1. Ba2ScAsO6 (space group Fm-3m): vdW-DF2 (remark: doubtful) reciprocal of the direction-averaged inverse hole effective mass 1.302 mₑ
2. BaSrCdAs2 (space group Cmc21): r²SCAN reciprocal of the direction-averaged inverse hole effective mass 0.293 mₑ
3. Sr4GeSI2 (space group P2/m): r²SCAN (remark: doubtful) reciprocal of the direction-averaged inverse hole effective mass 0.416 mₑ
4. AuBGeO4 (space group I-4): r²SCAN (remark: doubtful) reciprocal of the direction-averaged inverse hole effective mass 3.148 mₑ
5. YNbO4 (space group P2/c): r²SCAN reciprocal of the direction-averaged inverse hole effective mass 1.778 mₑ, ΔE (vs. I41/a phase) 0.400 meV per atom
6. Al2STe2 (space group Imm2): PBEsol reciprocal of the direction-averaged inverse hole effective mass 0.494 mₑ, VRH shear modulus G 16.82 GPa, Hill-averaged Young's modulus 41.17 GPa, Poisson's ratio (Voigt–Reuss–Hill average) 0.224, longitudinal wave velocity of the polycrystalline aggregate 3.445 km/s
7. Sc2SSe2 (space group C2/m): r²SCAN reciprocal of the direction-averaged inverse hole effective mass 0.438 mₑ
8. TlMgYCl6 (space group P312): PBEsol reciprocal of the direction-averaged inverse hole effective mass 0.794 mₑ, VRH shear modulus G 7.52 GPa, Hill-averaged Young's modulus 19.92 GPa, elastic constant C11 39.71 GPa, elastic constant C12 20.74 GPa
9. Sr3Y2O6 (space group I4/mmm): rVV10 reciprocal of the direction-averaged inverse hole effective mass 1.410 mₑ
10. Cs2Rb2OI2 (space group I4/mmm): r²SCAN (remark: doubtful) reciprocal of the direction-averaged inverse hole effective mass 1.574 mₑ
11. BaSrLu2Se6 (space group Cm): PBEsol (remark: doubtful) reciprocal of the direction-averaged inverse hole effective mass 0.615 mₑ
12. Ca2OsO6 (space group P-3): LDA (remark: doubtful) reciprocal of the direction-averaged inverse hole effective mass 1.976 mₑ